| Formula | Symmetry | System | Theory | Result |
|---|---|---|---|---|
| CaZnOS | P63mc | - | r²SCAN | total magnetic moment per atom 0.00 Bohr magnetons per atom |
| CaPdAu2 | P4/mmm | no spin | r²SCAN | calculated density 12.17 g/cc; atomization energy per atom 3.87 eV per atom; DOS(EF) 0.231 per eV per atom |